Simulation summary

According to HSE06, Mg6RhAg2 (10-10) (space group P-3m1) (8.0 Å thick layer) (remark: doubtful: it includes the strain energy of another functional's geometry) has a surface formation energy of 0.93 J m-2.

According to r2SCAN, K2PtSb2 (100) (space group Cmcm) (13.8 Å thick layer) has a surface formation energy of 0.19 J m-2.

According to r2SCAN, TaVGe (010) (space group Pnma) (6.8 Å thick layer) has a theoretical bandgap of 0.00 eV.

At the r2SCAN+SOC level, the (100) surface of barium zinc oxide (BaZnO2) (space group Pnma) (6.0 Å thick layer) (remark: doubtful: it includes the strain energy of another functional's geometry) shows a surface formation energy of 0.87 J m-2.

According to DD-r2SCANH, a neutral Ga antisite on the In site (site 2 of 3) in In3GaAl2P6 (space group Pm) (calculated in a cell of 24 atoms) has a theoretical largest energy gap near the Fermi level of 2.355 eV and a theoretical E_LUMO − E_HOMO of 2.355 eV.

According to HSE06, ordered SrS0.8Se0.2 (100) (space group C2/m) (6.1 Å thick layer) has a theoretical bandgap of 1.28 eV.

According to r2SCAN, a Li atom occupying a Zn lattice site in ordered Zr0.5Ti0.5Zn2 (space group F-43m) (1/16 substitution) has a DOS within ~0.4 eV of EF of 0.417 states/eV per atom, a near-EF spin polarization of 4.86 % and a largest atomic spin magnetic moment of 1.533 Bohr magnetons.

At the HSE06 level, ordered Cd0.8Hg0.2O (space group I4/m) shows a DOS within ~0.2 eV of EF of 0.060 states/eV per atom.